| Crystal | Symmetry | Case | Method | Remark | Result | experiment |
|---|---|---|---|---|---|---|
| NbZn6Sn | P4/mmm | on the lattice of NbPd6Sn | WC | - | density of states within about 0.2 eV of the Fermi level 0.362 states/eV per atom | - |
| cubic calcium metasilicate perovskite | - | +2% uniaxial strain along [001], other dimensions held | DFT (PBEsol) | - | lowest optical phonon at the zone centre (negative if imaginary) 196.2 cm⁻¹; mean electronic relative permittivity 3.846; long-wavelength refractive index (mean over directions) 1.961; birefringence (extraordinary less ordinary index) 0.009 | unstrained CaSiO3 (phase not stated): refractive index 1.63 (powder); unstrained CaSiO3 (wollastonite, P-1): size of the birefringence 0.014 (at 589 nm, gamma minus alpha) |
| HZnOF | Pnma, No. 62 | +4.5% shear strain between [100] and [010] | DFT (r2SCAN) | - | calculated band gap 3.4 eV | unstrained HZnOF (Pna21): optical gap 3.6 eV (298 K, direct transition assumed, UV-Vis Tauc plot) |
| SrLa2S2F4 | I4/mmm | - | r2SCAN+D3(BJ) | - | calculated band gap 2.2 eV | - |
| TiNbMoCo | F4̄3m, No. 216 | - | BEEF-vdW | doubtful | mean Fermi velocity 3.183 10⁵ m/s | - |
| LaPtSbO₆ | P312, No. 149 | -1.6% biaxial strain in the (0001) plane | hybrid DFT (HSE06) | - | calculated band gap 4.3 eV | - |
| NaCuInGaTe₄ | I4̄, No. 82 | - | r2SCAN+rVV10+SOC | - | volume 32 Å³ per atom | - |
| PtCu₂Al | F4̄3m, No. 216 | - | vdW-DF3-opt1 | - | volume 13 Å³ per atom | - |
| Cs2AgAuTiS4 | C222 | at 1.5 GPa | MS-PBEl | - | volume 27 Å³ per atom | - |
| CaGeTe₂ | Pm, No. 6 | - | DFT (PBEsol) | - | volume 29 Å³ per atom | - |
| Lu₃RhNi₂ | P4/mmm, No. 123 | - | HSE12s | - | lowest optical phonon at the zone centre (negative if imaginary) 53.08 cm⁻¹ | - |
| BaCa₂Al | P4/mmm, No. 123 | - | DFT (PBEsol) | - | elastic Debye temperature 222.8 K | - |
| Sc₂InN₃ | P3̄m1, No. 164 | -1.2% biaxial strain in the (0001) plane | GW (G0W0@r2SCAN) | - | calculated band gap 2.0 eV | - |
| CdHg2Se3 | Cmc21 | - | AM05 | - | formation energy -0.4 eV per atom | - |
| ZrPdAuAl | Imm2, No. 44 | - | DFT (LDA) | doubtful: it includes the strain energy of another functional's geometry | energy of mixing from ZrAu2Al and ZrPd2Al in the Fm-3m structure -7.119 meV/atom | - |
| β-yttrium pyrosilicate | C2/m, No. 12 | - | DFT (PBEsol) | - | formation energy -3.3 eV per atom | - |